First-principles data

DFT (PBEsol) gives BaPbAl₄Se₄Te₄ (C222, no. 21) a volume of 30.0 Å³/atom. AM05 gives Cu₂AuAl (P4/mmm, no. 123) a density of states within about 0.2 eV of the Fermi level of 0.319 states/eV per atom and a mean Fermi velocity of 9.267 10⁵ m/s. DFT (PBEsol) predicts that MnFe₃ (Pmmn, no. 59) has a volume of 9.9 Å³/atom. DFT (PBEsol) predicts that Li2HgGeS2Se2 (Fmm2) (-1% biaxial strain in the (001) plane) has a volume of 22.3 Å³/atom. PET-OMat-S (machine-learned potential) gives In3AlN3Sb (P3m1) a volume of 18.4 Å³/atom. MACE-MPA-0 (machine-learned potential) predicts that Co₄NiVS₈ (R3m, no. 160) has a formation energy of -0.51 eV/atom. r2SCAN+rVV10 gives ordered Hf₀.₈Zr₀.₂Se₁.₆Te₀.₄ (P3m1, no. 156) a lattice constant a of 3.797 Å, a lattice constant c of 31.68 Å, a density of 7.104 g/cm³ and a mean distance to the nearest neighbour of 2.700 Å. rev-vdW-DF2 gives Zr4SnSe6Te4 (P3m1) a volume of 27.5 Å³/atom. hybrid DFT (HSE06) predicts that VPd6In (P4/mmm) has a magnetic moment of 0.24 μB/atom. DFT (r2SCAN) gives HfZr3Ti4Ge4 (Amm2) (-3.6% biaxial strain in the (010) plane) a lattice constant a of 5.185 Å, a lattice constant b of 5.504 Å, a lattice constant c of 14.38 Å, a density of 7.560 g/cm³, a mean distance to the nearest neighbour of 2.645 Å and a shortest distance from Hf to its first shell of neighbours of 2.675 Å. SOGGA predicts that 1T-Li₂NiO₂ (spins parallel) has a largest spin moment on one atom of 1.501 μB. LAK gives RhCu₅ (P-3m1, no. 164) a computed band gap of 0.00 eV.